DFT results

Within B2GP-PLYP-D3(BJ)//ωB97X-D3(BJ), the gas-phase dissociative ionization e⁻ + InMe(NH3) → InMe⁺ + NH3 + 2 e⁻ (remark: not checked against measurements) is found to have a 0 K thermochemical threshold energy of 7.64 eV.

the gas-phase dissociative ionization e⁻ + Cu(NH2)(acac) → Cu(NH2) + acac⁺ (rearranged) + 2 e⁻ (acac: acetylacetonato) was studied in PBE0-D3(BJ)//ωB97X-D3(BJ) (remark: not checked against measurements), where its 0 K thermochemical threshold energy equals 11.69 eV.

the gas-phase dissociative electron attachment e⁻ + 4-NCC6H4NH2 → C7H4N⁻ (SMILES N#Cc1cc[c]cc1) + NH2 (parent molecule: 4-aminobenzonitrile) was studied in r²SCAN-D4//ωB97X-D3(BJ) (remark: not checked against measurements), where its 0 K thermochemical threshold energy equals 2.73 eV.

electron-impact dissociative attachment of ReOF gas forming ReF and O⁻ was studied in r²SCAN-D4//ωB97X-D3(BJ) (remark: not checked against measurements; a ground state's spin is unsure), where its 0 K thermochemical threshold energy equals 5.67 eV.

the gas-phase dissociative electron attachment e⁻ + BH3(PMe3) → BH2(PMe3)⁻ + H was studied in ωB97M-V//ωB97X-D3(BJ) (remark: not checked against measurements), where its 0 K thermochemical threshold energy equals 4.02 eV.

Within r²SCAN-D4//ωB97X-D3(BJ), the gas-phase dissociative ionization e⁻ + HfCl3(OPh) → HfCl2(OPh) + Cl⁺ + 2 e⁻ (remark: not checked against measurements) is found to have a 0 K thermochemical threshold energy of 18.31 eV.

Within B2GP-PLYP-D3(BJ)//ωB97X-D3(BJ), the gas-phase electron-impact dissociative ionization e + In(OH)2 → In(OH)⁺ + OH + 2e (remark: not checked against measurements) is found to have a 0 K thermochemical threshold energy of 10.81 eV.

Within CCSD(T)//ωB97X-D3(BJ), the appearance of H⁺ from gaseous AlH(OSiH3) under electron impact (co-products: Al(OSiH3) + 2 e⁻) (remark: not checked against measurements) is found to have a 0 K thermochemical threshold energy of 15.01 eV.

Within r²SCAN-D4//ωB97X-D3(BJ), the appearance of O⁺ from gaseous WOF2 under electron impact (co-products: WF2 + 2 e⁻) (remark: not checked against measurements; a ground state's spin is unsure) is found to have a 0 K thermochemical threshold energy of 21.61 eV.

Within PBE0-D3(BJ)//ωB97X-D3(BJ), the gas-phase dissociative ionization e⁻ + GeCl2(NEtMe) → GeCl2⁺ + NEtMe + 2 e⁻ (remark: not checked against measurements) is found to have a 0 K thermochemical threshold energy of 11.26 eV.

Within CCSD(T)//ωB97X-D3(BJ), the EI fragmentation LaCl2(SH) + e⁻ → [SH]⁺ + LaCl2 + 2e⁻ (gas phase) (remark: not checked against measurements) is found to have a 0 K thermochemical threshold energy of 14.31 eV.

dissociative electron attachment to gas-phase InI producing In⁻ and I was studied in CCSD(T)//ωB97X-D3(BJ) (remark: not checked against measurements; an atom's spin-orbit lowering may be too small), where its 0 K thermochemical threshold energy equals 2.84 eV.

the gas-phase ion-pair formation e⁻ + RuF2Cl → RuFCl⁺ + F⁻ + e⁻ was studied in B2GP-PLYP-D3(BJ)//ωB97X-D3(BJ) (remark: not checked against measurements), where its 0 K thermochemical threshold energy equals 10.04 eV.

Within CCSD(T)//ωB97X-D3(BJ), the gas-phase dissociative electron attachment e⁻ + NMe2Pr → CH3NCH2CH2CH3 + CH3⁻ (parent molecule: N,N-dimethylpropylamine) (remark: not checked against measurements) is found to have a 0 K thermochemical threshold energy of 3.21 eV.

dissociative electron ionization of gaseous Co(allyl) to the allyl cation, a neutral cobalt atom and 2 electrons was studied in ωB97M-V//ωB97X-D3(BJ) (remark: not checked against measurements), where its 0 K thermochemical threshold energy equals 9.97 eV.

Within r²SCAN-D4//ωB97X-D3(BJ), the gas-phase dissociative electron attachment e⁻ + Ta(OEt)2 → Ta(OEt)⁻ + OEt (remark: not checked against measurements; a ground state's spin is unsure; a structure keeps a stray imaginary mode) is found to have a 0 K thermochemical threshold energy of 4.97 eV.

Within r²SCAN-D4//ωB97X-D3(BJ), the gas-phase dissociative ionization e⁻ + AlH2(iPr) → AlH2 + iPr⁺ + 2 e⁻ (remark: not checked against measurements) is found to have a 0 K thermochemical threshold energy of 10.10 eV.

Within CCSD(T)//ωB97X-D3(BJ), electron-impact dissociative attachment of MoOCl4 gas forming MoCl4 and O⁻ (remark: not checked against measurements; some of this molecule's thresholds have a large triples correction) is found to have a 0 K thermochemical threshold energy of 3.44 eV.

Within PBE0-D3(BJ)//ωB97X-D3(BJ), the gas-phase dissociative ionization e⁻ + SiH3(NHMe) → SiH3⁺ + NHMe + 2 e⁻ (remark: not checked against measurements) is found to have a 0 K thermochemical threshold energy of 12.09 eV.

Within r²SCAN-D4//ωB97X-D3(BJ), the gas-phase ion-pair formation e⁻ + CoCp(NH3) → CoCp⁻ + NH3⁺ + e⁻ (remark: not checked against measurements; a structure keeps a stray imaginary mode) is found to have a 0 K thermochemical threshold energy of 10.41 eV.

Within r²SCAN-D4//ωB97X-D3(BJ), the electron-induced dipolar dissociation of gaseous ZrOBr into Br⁻ and ZrO⁺ (remark: not checked against measurements) is found to have a 0 K thermochemical threshold energy of 7.78 eV.

Within PBE0-D3(BJ)//ωB97X-D3(BJ), the gas-phase dissociative ionization e⁻ + SiCl3(dmp) → SiCl3 + dmp⁺ (rearranged) + 2 e⁻ (dmp: 3-dimethylaminopropyl) (remark: not checked against measurements) is found to have a 0 K thermochemical threshold energy of 8.82 eV.

the gas-phase dissociative electron attachment e⁻ + SeH(NEtMe) → SeH⁻ + NEtMe was studied in B2GP-PLYP-D3(BJ)//ωB97X-D3(BJ) (remark: not checked against measurements), where its 0 K thermochemical threshold energy equals -0.08 eV.

Within B2GP-PLYP-D3(BJ)//ωB97X-D3(BJ), H atom elimination from SbH2Br upon gas-phase electron capture to leave the SbHBr⁻ anion (remark: not checked against measurements) is found to have a 0 K thermochemical threshold energy of 0.95 eV.